Computed values

InSeF [C2/m] by SCAN+rVV10 -> harmonic average of the effective mass of holes over crystal directions 0.683 m₀
BaBi2Ca4P2Sr [I4mm, tetragonal] by WC (remark: doubtful) -> harmonic average of the effective mass of holes over crystal directions 0.426 m₀
Cl [Cmce, orthorhombic], uniaxial strain ε = +1.5% along [100] by rev-vdW-DF2 -> harmonic average of the effective mass of holes over crystal directions 3.387 m₀, ΔE vs. the undeformed cell 0.106 meV/atom, uniaxial stress (+ tensile, − compressive) 0.220 GPa
F2O2Pd [P-1, triclinic] by LDA -> harmonic average of the effective mass of holes over crystal directions 3.295 m₀
chalcopyrite AgAlSe2 by MN15-L -> harmonic average of the effective mass of holes over crystal directions 0.586 m₀
TaNbO5 [Pm] by r2SCAN (remark: doubtful) -> harmonic average of the effective mass of holes over crystal directions 2.126 m₀
Ca4MgSe6Sr [C2/m, monoclinic] by MS2 -> harmonic average of the effective mass of holes over crystal directions 0.447 m₀, optical transition energy (median) 6.216 eV
B4P5Sc [I-4, tetragonal] by MVS -> harmonic average of the effective mass of holes over crystal directions 0.564 m₀